1. gallium nitride GaN, As at the N position neighboring P at the N position (As_N–P_N), charge +1, spin 1/2, about C1 symmetry, nucleus: Ga with 3 N at 1.92 to 1.93 Å and 1 P at 2.28 Å, 5.04 Å from the atom with the most spin: HSE (remark: the isotropic part lacks core polarization) smallest-magnitude principal value of the ⁶⁹Ga hyperfine tensor 60.2 MHz, ⁶⁹Ga principal hyperfine coupling constant (second largest in magnitude) 61.5 MHz, largest-magnitude principal value of the ⁶⁹Ga hyperfine tensor 128 MHz